When Si on Al's site in zinc-blende AlP [F-43m] (charge +1) is calculated with PBEsol, the Si self-force constant (same in all directions) is 13.6 eV/Å². We ran PBEsol on the point defect Si_Hf in monoclinic HfO2 [P21/c] (neutral, Si relaxed off-center) (remark: rough, as an atom is too loosely held to be harmonic) and found that its Si self-force constant along the softest principal axis is 20.0 eV/Å², its intermediate principal value of the onsite force-constant tensor Φ_ii of the silicon atom is 30.1 eV/Å² and its on-site IFC of Si (stiffest axis) is 33.5 eV/Å². We ran r²SCAN on the point defect Si_Sb in cubic GaSb (q = -1) and found that its Si self-force constant (same in all directions) is 10.8 eV/Å². We ran HSE06 on Si on Al's site in zinc-blende AlAs [F-43m] (charge +1) and found that its Si self-force constant (same in all directions) is 12.8 eV/Å². When the point defect Si_P in zinc-blende InP (q = -1) is calculated with PBEsol, the Si self-force constant (same in all directions) is 11.1 eV/Å². When the point defect Si_B in cubic BAs [F-43m] (q = +1) is calculated with r²SCAN, the Si self-force constant (same in all directions) is 20.0 eV/Å². When Si on B's site in BN [F-43m] (charge +1) is calculated with PBEsol, the Si self-force constant (same in all directions) is 46.7 eV/Å². When beta-Si3N4 [P63/m] is calculated with PBEsol, the Si self-force constant along the softest principal axis is 31.8 eV/Å², the intermediate principal value of the onsite force-constant tensor Φ_ii of the silicon atom is 35.1 eV/Å² and the on-site IFC of Si (stiffest axis) is 37.2 eV/Å². We ran HSE06 on Si on Ga's site in wurtzite GaN [P63mc] (charge +1) and found that its Si self-force constant along the softest principal axis is 29.3 eV/Å², its intermediate principal value of the onsite force-constant tensor Φ_ii of the silicon atom is 30.5 eV/Å² and its on-site IFC of Si (stiffest axis) is 30.5 eV/Å².